Computed values

[G0W0 with the Bethe-Salpeter equation (from r2SCAN)] S6O17 (P1): computed optical gap by G0W0 and the Bethe-Salpeter equation = 4.32 eV, energy of the lowest direct exciton by G0W0 and the Bethe-Salpeter equation = 4.32 eV, computed binding energy of the exciton that the optical gap counts = 2.12 eV
[r²SCAN] kyanite (Al2SiO5): net moment = 0.00 μB/atom
[r2SCAN+rVV10] MgB36N36 (P-3m1): volume = 11.1 Å³/atom
[r²SCAN] Ni2ZrSb (Pnma): volume = 16.3 Å³/atom
[r²SCAN] Ti4TaTe4 (I4/m): net moment = 0.00 μB/atom
[HSE] Ba2PdI2 (P-3m1): computed least direct gap = 1.74 eV, computed band gap with spin-orbit coupling = 1.72 eV
[DD-RSH-CAM with spin-orbit coupling] alpha-Ga4GeO8 (C2/m): computed excess of the least direct gap over the band gap by DD-RSH-CAM = 0.02 eV
[r2SCAN+U] FeGa7(BAs4O16)(AsO4)5 (C2): shear modulus = 24 GPa, Young's modulus = 60 GPa
[HSE] Ca2Lu2Si2O9 (P21/c): computed least direct gap = 6.32 eV
[r²SCAN] SrIr4Sn6 (I-42m): energy of formation = -0.45 eV/atom
[HSE] Ag2SnF8 (C2/m): computed band gap = 2.59 eV
[r2SCAN+rVV10] CsPa3O8 (R-3m): volume = 15.5 Å³/atom
[r²SCAN] K2Cr4O13 (P21/c): computed band gap = 2.14 eV
[r²SCAN] LiMgAl2 (I4/mmm): bulk modulus = 54 GPa
[r²SCAN] Zn(NO3)2 (Pa-3), (111) surface plane: ionization energy = 8.13 eV
[r2SCAN+rVV10] Tl2Pb2Te3 (R-3m): bulk modulus = 32 GPa